{"compound": "AlMe3 adsorbed on β-Si3N4(0001) with 6.0 Cl and 6.0 NH per nm²", "system": "coverage 0.67 per nm², intact", "method": "r2SCAN+rVV10", "remark": "not checked against measurements; at best metastable, as a reacted form is lower in r2SCAN+rVV10", "adsorption energy relative to ½ Al2Me6 [eV]": 0.18}
{"compound": "adsorbed N atom on NiAl(110) with mixed Al–Ni termination", "system": "1.4 N atoms/nm², most stable site", "method": "r2SCAN+rVV10 on rescaled rev-vdW-DF2 geometries", "remark": "the same calculation in rev-vdW-DF2 missed its lab check on pure metals", "Ead of N with μ_N = E(NH3) − (3/2) E(H2) (gas-phase molecules, negative if exothermic) [eV]": 0.53}
{"compound": "AlMe3 adsorbed on Si(110), with one H on each top Si atom", "system": "coverage 0.80 per nm², intact", "method": "r2SCAN+rVV10", "remark": "not checked against measurements", "adsorption energy relative to ½ Al2Me6 [eV]": 0.11}
{"compound": "AlMe3 adsorbed on fluorinated α-Al2O3(0001), with 5.1 terminal F and 5.1 bridging F per nm²", "system": "coverage 0.73 per nm², intact", "method": "HSE06-D3//r2SCAN+rVV10", "remark": "not checked against measurements; partly dissociated, with a bond stretched by over 18%; at best metastable, as a reacted form is lower in r2SCAN+rVV10", "adsorption energy relative to ½ Al2Me6 [eV]": -1.18}